{"compound": "SnGeSi6", "space_group": "R3", "method": "DFT-r2SCAN", "average volume per atom [A^3/atom]": 20.1}